* LaAuSn2 in P21/m: r²SCAN mean Bader charge (La) 1.55 e, mean Bader charge (Au) -1.13 e, mean Bader charge (Sn) -0.21 e